| Formula | Method | Remark | Result |
|---|---|---|---|
| Ca-terminated CaZrO3 (010) (orthorhombic perovskite type) covered by Nb (110) | r2SCAN+rVV10 | - | interlayer distance at the interface 2.39 Å |
| Pm-3m HfRu(110) on P42/mnm ZnF2(100) | r2SCAN+rVV10 | this method failed a lab check: work of separation | separation work 2.55 J/m² |
| TiGe2/ZnS (001) Schottky contact | DFT-r2SCAN | - | areal energy density of the interface 0.597 J/m² |
| orthorhombic CaTiO3 (001)/monoclinic LaTaO4 (001) stack, lattice match 2 | r2SCAN+rVV10 with HSE06 band edges | - | valence band offset ΔE_v (positive if lower in the substrate) -0.612 eV; conduction band offset ΔE_c (positive if lower in the substrate) -1.68 eV |
| Fm-3m KBr(110) on R-3m KNdTe2(10-14), fit 2 | r2SCAN+rVV10 | - | separation work 0.340 J/m²; shortest interatomic distance across the interface 3.13 Å; dipole-induced potential shift at the interface -0.818 eV |
| L12 Cu3Al | DFT-r2SCAN | - | B_0 152 GPa |
| cubic perovskite RbCaF3 (100)/PbFCl-type LaSF (001) interface | r2SCAN+rVV10 | - | separation work 0.623 J/m²; shortest interatomic distance across the interface 2.39 Å; dipole-induced potential shift at the interface -3.27 eV |
| Fm-3m KI(100) on P63mc ZnO(10-10) | r2SCAN+rVV10 with HSE06 band edges | - | valence band offset ΔE_v (positive if lower in the substrate) -0.245 eV; conduction band offset ΔE_c (positive if lower in the substrate) 1.94 eV |
| B1 LiF (100)/tetragonal NaMgAs (001) stack | r2SCAN+rVV10 with HSE06 band edges | - | valence band offset ΔE_v (positive if lower in the substrate) -6.34 eV; conduction band offset ΔE_c (positive if lower in the substrate) 3.76 eV |
| monoclinic B4C (010)/chalcopyrite-type CuPN2 (101) interface | r2SCAN+rVV10 | - | separation work 3.66 J/m²; shortest interatomic distance across the interface 1.43 Å; dipole-induced potential shift at the interface -0.249 eV |
| F-43m ZnS(110) on Pnma CaSnO3(100), fit 2 | r2SCAN+rVV10 | - | separation work 1.24 J/m²; shortest interatomic distance across the interface 2.01 Å; dipole-induced potential shift at the interface 0.823 eV |
| cubic Ag2O (110)/cubic LaAlO3 (110) interface | r2SCAN+rVV10 | - | separation work 1.19 J/m²; shortest interatomic distance across the interface 2.21 Å; dipole-induced potential shift at the interface -0.421 eV |